Crystal	Space group	Functional	Computed Eg^dir − Eg (TASK) [eV]
B2O3	Cc, #9	TASK	0.10
MgCN2	I-42d	TASK	0.00